A neutral La vacancy (VLa) in CaLa2Bi9 (P4/mmm, no. 123) (24-atom cell) was studied in HSE06, where its density of states within about 0.4 eV of the Fermi level equals 0.520 states/eV per atom.

Within GAM, neutral antisite Al on the Sb sublattice (AlSb) (site 5 of 6) in Ga6AlAsSb6 (R3m, no. 160) (42-atom cell, from the pure elements) (remark: doubtful: it includes the strain energy of another functional's geometry) is found to have a formation energy of 2.5 eV.

Mg2Zn5CdSe8 (P1, no. 1) (close pair) was studied in HSE06, where its calculated widest gap near the Fermi level equals 2.463 eV, its calculated gap between filled and empty levels equals 2.463 eV and its interaction energy of the pair (negative for attraction) equals -0.050 eV.

A neutral Hf vacancy in Ca3Hf2ZrAs6 (C2/m) (36-atom cell, from the pure elements) was studied in MS-PBEl (remark: doubtful: it includes the strain energy of another functional's geometry), where its formation energy equals 5.5 eV.

CaPdCd (001) (Pnma, no. 62) (8.4 Å film) was studied in PBEsol, where its calculated band gap equals 0.0 eV.

MgIr2In (110) (Fm-3m, no. 225) (6.7 Å film) was studied in r²SCAN, where its mean distance to the nearest neighbour equals 2.655 Å, its distance between the film's outermost nuclei equals 4.910 Å and its shortest distance between two atoms equals 2.554 Å.

Within PBEsol, Hf substituting for K in KNbO3 (Pm) (1 in 6) (remark: doubtful) is found to have a net spin moment of the cell of 0.151 μB and a largest spin moment on one atom of 0.017 μB.

Within r²SCAN, a (010)-oriented film of diniobium carbide (about 8 Å thick) is found to have a calculated band gap of 0.0 eV.

AgPS (Pnma, no. 62) was studied in SevenNet-0 (machine-learned potential), where its formation energy equals -0.1 eV per atom.

Within LDA, the (100) surface of Ti5Te (Cmmm) (8.1 Å film) is found to have a density of states within about 0.2 eV of the Fermi level of 1.631 states/eV per atom.

Fe3Co2Pt (10-10) (P-3m1, no. 164) (7.0 Å film) was studied in HSE06 (remark: doubtful: the result may have an error that comes from the set-up or the analysis), where its largest spin moment on one atom equals 3.397 μB.

Within HISS, Ba3Sr3Ca (P63/m) is found to have a density of states within about 0.4 eV of the Fermi level of 1.233 states/eV per atom.

Within r²SCAN+rVV10, a neutral Ga vacancy (VGa) in Mn4ZnGaC2 (P-6m2, no. 187) (32-atom cell, from the pure elements) is found to have a formation energy of 2.0 eV.

Within HISS, the (11-20) surface of CaPdSeO6 (P312) (7.5 Å film) is found to have an electron affinity of 5.5 eV.

Ga2BP3 (Cm, no. 8) was studied in GW (G0W0 from r²SCAN), where its calculated widest gap near the Fermi level equals 1.490 eV and its calculated gap between filled and empty levels equals 1.490 eV.

CaMgC3 (Pmn2_1, no. 31) was studied in LDA, where its calculated band gap equals 1.2 eV.